Simulation summary

According to r²SCAN+U, Y3GaO6 (Ibca, #73) has a density of 5.21 g/cm³. At the r²SCAN+rVV10 level, the LiCdIn3Bi4(2 2 1) surface (P-43m, #215) shows a surface energy of 0.51 J/m2. According to r²SCAN, Sc2ZrSnO6 (R3, #146) has a formation energy of -3.15 eV/atom. According to r²SCAN+rVV10, Ni2Ir2S5 (P2/c) has a density of 8.24 g/cm³, an energy above competing phases of 26 meV/atom and a cohesive energy of 4.97 eV/atom. According to r²SCAN+rVV10, YReNSeF2 (P-1, #2) has a density of 6.79 g/cm³, an energy above competing phases of 88 meV/atom and a cohesive energy of 5.92 eV/atom. According to r²SCAN, γ2-Mn5Al8 (R3m) has a bulk modulus of 87 GPa. At the a photovoltaic cell's simulation (drift-diffusion, with HSE06's gap and AMSET on r²SCAN's bands) level, TlPb2BiO4 (Pmn21) (light: 405, lifetime: 1, gap: HSE06, bands: semilocal) shows a cell efficiency under the laser at 405 nm of 57.4 %, an open-circuit voltage under the laser at 405 nm of 2.16 V, a short-circuit current per watt under the laser at 405 nm of 318 mA/W and a fill factor under the laser at 405 nm of 83 %. According to r²SCAN, Ba3YInSb4 (P-1) has a volume of 38.6 Å³/atom.